the gas-phase dissociative ionization e⁻ + Mo(CO)4(NH3) → Mo(CO)4 + NH3⁺ + 2 e⁻ was studied in B2GP-PLYP-D3(BJ)//ωB97X-D3(BJ) (remark: not checked against measurements), where its thermochemical reaction threshold ΔE(0 K) equals 11.41 eV.
Within HSE06 ΔSCF on r2SCAN+rVV10 geometries, a surface Si atom (bonded to 3 Si, and to S of the adsorbate; 0.4 Å below the adsorbate-free surface's top heavy atom) beside reacted SF6 (split into F3S (on Si) and 3 × F (on Si)) on p(2×2) asymmetric-dimer reconstruction of clean Si(100) (coverage 0.85 per nm²) (remark: its lab check passed, but had no case like this; other products may be lower) is found to have an E<sub>B</sub>(Si 2p3/2) (adsorbate-free surface E<sub>vac</sub> = 0, calibrated to one experimental line) of 105.05 eV and an E<sub>B</sub>(Si 2p3/2) − E<sub>B</sub>(substrate Si 2p3/2) of 0.76 eV.
Within r2SCAN+rVV10, a 5-atom Ni cluster on TiN(111), with a full layer of NH in the places of the next N (remark: an idealized termination; this method missed its lab check; reactions weren't searched for, so a lower one may exist) is found to have an energy of a surface-bond-breaking form relative to the ground-state intact form of -1.25 eV.
Within CCSD(T)//PBE0-D3(BJ), the gas-phase reaction ScCp2(NHMe) → ScCp2 + NHMe (remark: not checked against measurements) is found to have a bond dissociation enthalpy at 298 K of 374.8 kJ/mol.